Calculated properties

CaMgSe₂ (C2/m) by HSE06 hybrid DFT => computed band gap 2.99 eV